DFT results

Crystal  Space group  Method  Formation enthalpy [eV/atom]
monoclinic Cu2In2TeS3  No. 5  HSE06  -0.6